Calculated properties

Calculations on an O atom (bonded to 3 In and 1 Zn; 3.75 Å from the defect) at interstitial H (charge -1; as H on metal; nearest metals In at 1.8 Å, In at 2.0 Å, Ga at 2.7 Å, Zn at 2.7 Å and Zn at 3.0 Å) in amorphous InGaZnO4 with HSE06 on r2SCAN geometries (remark: such values missed their lab check; a learned potential made the glass; usually not the lowest form at this charge; includes a lasting rearrangement of the glass) yield a NQCC C_Q for ¹⁷O of -1.92 MHz.